Q: What does r2SCAN+rVV10 give for the reaction N-H* + Hf(NMe2)4 → N-Hf(NMe2)3* + HNMe2 (Hf(NMe2)4 = tetrakis(dimethylamido)hafnium) at a full inhibitor layer of CF3COOH (bound by CF3COOH + NH2* → C2O2F3* + NH3; 3.4 per nm²) on non-crystalline Si3N4 with 4.3 surface NH2 and 4.3 surface NH per square nanometer (1.16 nm² supercell) (remark: not checked against measurements; its edge-sharing tetrahedra may be unusually reactive; one patch of a glass that a learned potential made; the slab has a lower form)?
A: The transition-state energy (relative to the separated reactants) is 0.55 eV, the activation barrier (from the adsorbed state) is 1.42 eV, the shift of the transition-state energy by the inhibitor (inhibited less uninhibited surface, each at its best site) is 1.47 eV, the reaction energy (from the separated reactants to the adsorbed products) is 0.30 eV and the reaction energy (from the separated reactants to the separated products) is -0.50 eV.